[transition-state theory on RPBE//r²SCAN+rVV10] Si(001)-(2×1):Cl, reaction SiH2(g) + Cl* → SiH2Cl* (insertion in a surface bond) at a surface Ge atom next to Si, cell cross-section 2.36 nm² parallel to the surface (remark: not checked against measurements; a higher saddle may lie on the way; a lower path may exist; a structure isn't fully relaxed): log10 of the number of barrier crossings per second per free site from the gas at 1 Torr, 600 °C = 1.6, log10 of the number of barrier crossings per second per free site from the gas at 1 Torr, 800 °C = 1.7, log10 of the number of barrier crossings per second per free site from the gas at 1 Torr, 1000 °C = 1.8
[transition-state theory on HSE06-D3(BJ)//r²SCAN+rVV10] clean Si(001)-(2×1) under +3.0% biaxial strain, reaction Si2H6(g) → Si2H5* + H* (dissociative adsorption) at the two atoms of one dimer (bare Si and bare Si), cell cross-section 2.51 nm² parallel to the surface (remark: r2SCAN+rVV10 missed its lab check on barriers): log10 of the number of barrier crossings per second per free site from the gas at 1 Torr, 800 °C = 4.2, log10 of the number of barrier crossings per second per free site from the gas at 1 Torr, 1000 °C = 3.8, log10 k_ads→TS (k in s⁻¹) at 400 °C = 10.7, log10 k_ads→TS (k in s⁻¹) at 600 °C = 11.0, log10 k_ads→TS (k in s⁻¹) at 800 °C = 11.2, log10 k_ads→TS (k in s⁻¹) at 1000 °C = 11.3
[transition-state theory on r²SCAN+rVV10] α-cristobalite SiO2(101) with a single-silanol density of 4.9 × 10^14 cm⁻², etch step (*CH2)(*O)2SiF + CH3F(g) → (*O)2SiF2 + *CH2(CH3) (CH3F breaking the Si-C back bond; CH2 in place of one of the site's O neighbours), simulation cell with a 1.63 nm² cross-section parallel to the surface (remark: this method missed its lab check on barriers): common logarithm of the reaction frequency per free site in s⁻¹ at 25 °C, gas supplied at 1 Torr = -45.1, common logarithm of the reaction frequency per free site in s⁻¹ at 250 °C, gas supplied at 1 Torr = -24.8, common logarithm of the reaction frequency per free site in s⁻¹ at 600 °C, gas supplied at 1 Torr = -13.8, log10 k_ads→TS (s⁻¹) at 25 °C, adsorbed state as reactant = -40.6, log10 k_ads→TS (s⁻¹) at 250 °C, adsorbed state as reactant = -18.2, log10 k_ads→TS (s⁻¹) at 600 °C, adsorbed state as reactant = -6.2
[transition-state theory on HSE06-D3(BJ)//r²SCAN+rVV10] Ge(001)-(2×1):Cl, reaction SiH4(g) + Cl* → H* + SiH3Cl(g) (exchange with a surface group; the two bonds swap partners) at a surface Sn atom next to Ge, cell cross-section 2.56 nm² parallel to the surface (remark: not checked against measurements): log10 of the number of barrier crossings per second per free site from the gas at 1 Torr, 300 °C = -6.8, log10 of the number of barrier crossings per second per free site from the gas at 1 Torr, 400 °C = -5.4, log10 of the number of barrier crossings per second per free site from the gas at 1 Torr, 500 °C = -4.3, log10 k_ads→TS (k in s⁻¹) at 300 °C = 1.1, log10 k_ads→TS (k in s⁻¹) at 400 °C = 2.7